{"formula": "ordered Sn0.4Si0.1Ge0.5", "sg": "R3m", "case": "pressure: 2 GPa", "xc": "PBEsol+SOC", "calculated energy gap [eV]": 0.00}
{"formula": "ordered Pb2BeS1.5Se1.5", "sg": "C2/m", "xc": "r²SCAN", "calculated energy gap [eV]": 0.79}
{"formula": "ZrNbMoP3 (zirconium niobium molybdenum phosphide)", "sg": "R3", "xc": "r2SCAN+SOC", "calculated energy gap [eV]": 0.00}
{"formula": "NaLi3B2F10", "sg": "C2/m", "case": "-0.5% biaxial strain in the (001) plane", "xc": "evGW0@r2SCAN", "calculated energy gap [eV]": 12.67}